First-principles data

Formula & Symmetry & Functional & Formation energy referenced to the P4/mmm phases of HfIn2 and TaIn2 [meV per atom] \\
\hline
HfTaIn4 & P4/mmm & RPA@r2SCAN & -8.161 \\